## Ag2SnSe2S in Cmc21
r²SCAN+rVV10 results
normalized first moment of the occupied Se 4p projected density of states about the VBM: -2.77 eV
per-atom electron population of the occupied S(3p) states: 4.7
normalized first moment of the occupied S 3p projected density of states about the VBM: -3.87 eV

## LuLiRb2Cl6 in Fm-3m
r²SCAN+rVV10 results
normalized first moment of the occupied Cl 3p projected density of states about the VBM: -1.27 eV

## AmICl in Pnma
r²SCAN+rVV10 results
normalized first moment of the occupied Cl 3p projected density of states about the VBM: -5.25 eV

## Al5As3S3 in Pmm2
DFT-r2SCAN results
normalized first moment of the occupied S 3p projected density of states about the VBM: -3.01 eV

## Pb3Te2I2 in C2/m
r²SCAN+rVV10 results
normalized first moment of the occupied Te 5p projected density of states about the VBM: -1.78 eV
per-atom electron population of the occupied I(5p) states: 5.3
normalized first moment of the occupied I 5p projected density of states about the VBM: -2.38 eV

## U3ZnRb2S8 in R3m
r²SCAN+rVV10 results
normalized first moment of the occupied U 5f projected density of states about the VBM: -0.96 eV
per-atom electron population of the occupied S(3p) states: 4.6
normalized first moment of the occupied S 3p projected density of states about the VBM: -2.91 eV

## U3CaK4S12 in Im-3m
r²SCAN+rVV10 results
normalized first moment of the occupied S 3p projected density of states about the VBM: -2.12 eV

## AgTlCsCl3 in P21/m
r²SCAN+rVV10 results
normalized first moment of the occupied Ag 4d projected density of states about the VBM: -1.95 eV
per-atom electron population of the occupied Cl(3p) states: 5.6
normalized first moment of the occupied Cl 3p projected density of states about the VBM: -1.93 eV

## CsNaCeBr6 in P-31c
r²SCAN+rVV10 results
normalized first moment of the occupied Br 4p projected density of states about the VBM: -0.83 eV

## Zr2MnNa2Te6 in C2/m
r²SCAN+rVV10 results
normalized first moment of the occupied Te 5p projected density of states about the VBM: -2.47 eV

## Sn3Ca2SrTe6 in C2/m
r²SCAN+rVV10 results
normalized first moment of the occupied Te 5p projected density of states about the VBM: -2.41 eV

## Pb3Se2I2 in C2/m
r²SCAN+rVV10 results
normalized first moment of the occupied I 5p projected density of states about the VBM: -2.19 eV

## In2Ag2Se3S in C2
r²SCAN+rVV10 results
normalized first moment of the occupied Se 4p projected density of states about the VBM: -2.72 eV
per-atom electron population of the occupied S(3p) states: 4.8
normalized first moment of the occupied S 3p projected density of states about the VBM: -3.14 eV

## MgYRbTe3 in Cmcm
r²SCAN+rVV10 results
normalized first moment of the occupied Te 5p projected density of states about the VBM: -1.64 eV

## AlK3Cs6Sb4 in P63/mmc
r²SCAN+rVV10 results
normalized first moment of the occupied Sb 5s projected density of states about the VBM: -7.76 eV
per-atom electron population of the occupied Sb(5p) states: 4.6
normalized first moment of the occupied Sb 5p projected density of states about the VBM: -0.74 eV

## C24H24I2S2Si2 in P-1
r²SCAN+rVV10 results
normalized first moment of the occupied I 5p projected density of states about the VBM: -2.93 eV

## GaK2As2 in P21/c
r²SCAN+rVV10 results
normalized first moment of the occupied As 4s projected density of states about the VBM: -10.10 eV
per-atom electron population of the occupied As(4p) states: 4.0
normalized first moment of the occupied As 4p projected density of states about the VBM: -1.98 eV

## CdCu2GeTeSe3 in Cm
r²SCAN+rVV10 results
normalized first moment of the occupied Se 4p projected density of states about the VBM: -3.78 eV

## CsLiTl2Br8 in R32
r²SCAN+rVV10 results
normalized first moment of the occupied Br 4p projected density of states about the VBM: -1.35 eV

## HfCs2BrCl5 in I4mm
r²SCAN+rVV10 results
normalized first moment of the occupied Cl 3p projected density of states about the VBM: -1.64 eV

## Al2SeSBr2 in Cm
r²SCAN+rVV10 results
normalized first moment of the occupied Br 4p projected density of states about the VBM: -1.56 eV

## ThScI6 in P-31m
r²SCAN+rVV10 results
normalized first moment of the occupied I 5p projected density of states about the VBM: -3.16 eV

## CrPb2Cl6 in P21/c
r²SCAN+U+rVV10 results
normalized first moment of the occupied Cl 3p projected density of states about the VBM: -3.26 eV

## PrTeCl in P4/nmm
r²SCAN+rVV10 results
normalized first moment of the occupied Cl 3p projected density of states about the VBM: -4.53 eV

## C24H20AlCl4P in I-4
r²SCAN+rVV10 results
normalized first moment of the occupied Cl 3p projected density of states about the VBM: -1.30 eV

## YNaTeS in R3m
r²SCAN+rVV10 results
normalized first moment of the occupied S 3p projected density of states about the VBM: -2.92 eV

## GaCs3P2 in P21/c
r²SCAN+rVV10 results
normalized first moment of the occupied P 3p projected density of states about the VBM: -1.32 eV

## AmKFr2Cl6 in Fm-3m
r²SCAN+rVV10 results
normalized first moment of the occupied Cl 3p projected density of states about the VBM: -2.59 eV

## HfHgCsTe3 in P-1
r²SCAN+rVV10 results
normalized first moment of the occupied Te 5s projected density of states about the VBM: -10.99 eV
per-atom electron population of the occupied Te(5p) states: 4.7
normalized first moment of the occupied Te 5p projected density of states about the VBM: -2.34 eV

## PaCuKSe3 in Cmcm
r²SCAN+rVV10 results
normalized first moment of the occupied Pa 5f projected density of states about the VBM: -1.03 eV
per-atom electron population of the occupied Se(4p) states: 4.6
normalized first moment of the occupied Se 4p projected density of states about the VBM: -3.51 eV

## Pb2Rb2Se2S in C2/m
r²SCAN+rVV10 results
normalized first moment of the occupied Se 4p projected density of states about the VBM: -1.96 eV
per-atom electron population of the occupied S(3p) states: 5.0
normalized first moment of the occupied S 3p projected density of states about the VBM: -1.46 eV

## InLiCs2Sb2 in Ibam
r²SCAN+rVV10 results
normalized first moment of the occupied Sb 5s projected density of states about the VBM: -8.39 eV
per-atom electron population of the occupied Sb(5p) states: 4.2
normalized first moment of the occupied Sb 5p projected density of states about the VBM: -1.46 eV